MACE-MPA-0 (machine-learned potential) run on GaPtTi (P63/mmc) finished: bulk modulus = 158 GPa
EAM (force field) run on Ni5Co3 (Pmm2) finished: bulk modulus = 170 GPa
MACE-MPA-0 (machine-learned potential) run on MgSn3N4 (I4/mmm) finished: bulk modulus = 129 GPa
HSE run on Ca4AsSe2Cl (I4/mmm) finished: bulk modulus = 44 GPa
GFN1-xTB (tight binding) run on SnIr7 (Fm-3m) finished: bulk modulus = 228 GPa
HSE run on SrIn2S4 (strontium indium sulfide) (I422) finished: bulk modulus = 31 GPa
PET-OMat-S (machine-learned potential) run on Al2PtCo2Ti (Amm2) finished: bulk modulus = 162 GPa
PET-MAD-S 1.6 (machine-learned potential) run on Sc6Se5 (C2/m) finished: bulk modulus = 82 GPa
PET-MAD-S 1.6 (machine-learned potential) run on ScAg2SbSe4 (Cmme) finished: bulk modulus = 67 GPa
GGA-PBEsol run on Cu5Co (Cmmm), under 5 GPa pressure finished: bulk modulus = 199 GPa
SevenNet-l3i5 (machine-learned potential) run on PtRhLaSi2 (P4/nmm) finished: bulk modulus = 140 GPa
r²SCAN run on MgIn2Se2S2 (C2) finished: bulk modulus = 34 GPa
PET-OMat-S (machine-learned potential) run on Al8Pt3CoRu4 (I4/mmm) finished: bulk modulus = 191 GPa
GGA-PBEsol run on Ru3WCu2Ti2 (P4mm), in the Ta2Ti2WRu3 lattice finished: bulk modulus = 102 GPa
SevenNet-0 (machine-learned potential) run on Cu3PtMg4 (P4/mmm) finished: bulk modulus = 82 GPa
HSE12s run on TiAg2MgSe4 (I-4) finished: bulk modulus = 48 GPa
PET-OMat-S (machine-learned potential) run on Sn2PtSrGe (I4mm), in the SrNiSn2Ge lattice finished: bulk modulus = 86 GPa
GGA-PBEsol run on Al5GaInAs7 (R3m) finished: bulk modulus = 69 GPa
MACE-MPA-0 (machine-learned potential) run on Al3PtNb2 (R-3m) finished: bulk modulus = 153 GPa
MACE-MPA-0 (machine-learned potential) run on ordered NaIn0.5Ga0.5Se2 (Amm2) finished: bulk modulus = 32 GPa
r²SCAN run on AlBi2TiO6 (R3) finished: bulk modulus = 115 GPa
MACE-MPA-0 (machine-learned potential) run on AlVO3 (P63/mmc) finished: bulk modulus = 183 GPa
LDA run on MgNbOsAl (F-43m) finished: bulk modulus = 190 GPa
MACE-MPA-0 (machine-learned potential) run on Si3O4 (Pbam) finished: bulk modulus = 104 GPa